According to rev-vdW-DF2, SiCl₄ adsorbed on the clean Mo(110) surface (adsorbed without dissociation, 0.89/nm²) (remark: at best metastable, as a reacted form is lower in r2SCAN+rVV10) has a shortest Cl(adsorbate)-Mo(surface) bond length of 2.71 Å.